Computed values

Task: estimate the PET-OMat-S (machine-learned potential) result for Mn2CoMg (space group #216).
Answer: atomic volume 13.2 Å3/atom

Q: What does HSE06@PBE give for KLaSn2O6 (space group #123) (+2.4% axial strain along [100] at fixed cross-section)?
A: The calculated lowest direct bandgap is 3.443 eV.